Simulation summary

Compound, Symmetry, Functional, Shear modulus [GPa], Young's modulus [GPa]
orthorhombic CdZn4O5, "Cmc21, orthorhombic", DFT (r2SCAN), 35, 98
orthorhombic Ca3Rh2Bi3, "Cmcm, orthorhombic", DFT (PBEsol), 28, 72
Sc3CuGa3, C2/m, DFT (r2SCAN), 56, 139
orthorhombic Sb4S3, "Pnma, orthorhombic", r²SCAN+D4, 6, 16
cubic ZrCu4Ag, "F-43m, cubic", DFT (PBEsol), 72, 187
Hf2Si, I4/mcm, DFT (r2SCAN), 109, 263
tetragonal Sr4Ti3O10, "I4/mmm, tetragonal", r²SCAN+rVV10, 102, 253
Co8Ge, I4/mmm, DFT (r2SCAN), 85, 223